Simulation summary

formula & method & remark & result \\
\hline
substitutional defect Ga_S in an unsupported 2H-MoS$_{2}$ sheet one monolayer thick & rev-vdW-DF2 & not checked against measurements & neutral defect formation energy (solid gallium and α-sulfur references) 3.06 eV \\
O-substituted h-BN monolayer with an adjacent V_N, O on the B sublattice, free-standing & rev-vdW-DF2 & the same atoms are lower as another defect; not checked against measurements & formation energy when neutral (from O2 gas, α-B and N2 gas) 8.98 eV \\
Zr on W's site in free-standing monolayer 2H-WSe2 & r2SCAN+rVV10 & not checked against measurements & formation energy of the neutral defect relative to bulk hcp Zr and bulk bcc W -1.19 eV \\
N_S point defect in 1L Janus WSSe (2H), free-standing & r2SCAN+rVV10 & not checked against measurements & neutral formation energy from N$_{2}$ gas and α-S 1.75 eV \\
N_Te–V_Te complex with the vacancy across the layer in free-standing monolayer 2H-MoTe$_{2}$ & DFT-HSE06 & a lower bound, as the guest's own compounds aren't counted; not checked against measurements & formation energy at q = 0 under molybdenum-rich conditions with N$_{2}$ gas as the nitrogen source 1.42 eV; formation energy at q = 0 under tellurium-rich conditions with N$_{2}$ gas as the nitrogen source 2.42 eV \\
substitutional defect Al_Mo in an unsupported 2H-MoSe$_{2}$ sheet one monolayer thick & r2SCAN+rVV10 & a lower bound, as the guest's own compounds aren't counted; not checked against measurements & neutral defect formation energy (Mo-rich, Al from fcc Al) 2.69 eV; neutral defect formation energy (Se-rich, Al from fcc Al) 0.64 eV \\
P_Sn in free-standing monolayer 1T-SnS$_{2}$ & r2SCAN+rVV10 & not checked against measurements & formation energy when neutral (from black P and α-Sn) 2.23 eV \\
in-layer sulfur interstitial in freestanding single-layer 2H-WS$_{2}$ biaxially stretched by 4% & r2SCAN+rVV10 & the same atoms are lower as another defect; not checked against measurements & neutral defect formation energy (α-sulfur reference) 4.67 eV; neutral defect formation energy (W-rich) 5.87 eV; neutral defect formation energy (S-rich) 4.67 eV \\
free-standing ML GaSe containing one (O$_{2}$)_Se center & rev-vdW-DF2 & not checked against measurements & neutral defect formation energy referenced to O$_{2}$ gas and solid Se -3.85 eV \\
gold adatom defect on an unsupported buckled honeycomb arsenic monolayer & rev-vdW-DF2 & not checked against measurements & formation enthalpy of the neutral defect with respect to fcc Au 1.72 eV \\
V_Se in free-standing monolayer 1T-HfSe$_{2}$ & r2SCAN+rVV10 & depends on the cell's size; not checked against measurements & neutral defect formation energy relative to bulk Se 3.41 eV; neutral defect formation energy (Hf-rich) 1.21 eV; neutral defect formation energy (Se-rich) 3.41 eV \\
Pb on In's site in free-standing monolayer InSe & r2SCAN+rVV10 & a lower bound, as the guest's own compounds aren't counted; not checked against measurements & neutral defect formation energy (In-rich, Pb from fcc Pb) 1.46 eV; neutral defect formation energy (Se-rich, Pb from fcc Pb) 0.26 eV \\
Ge_S in free-standing monolayer 1T-HfS$_{2}$ & r2SCAN+rVV10 & not checked against measurements & formation energy when neutral (from diamond-structure Ge and α-S) 4.77 eV \\
adsorbed O atom on suspended monolayer SnS with the puckered, black-phosphorus-like structure & DFT-HSE06 & not checked against measurements & E^f[D^0] with O$_{2}$(g) as the reservoir -0.98 eV \\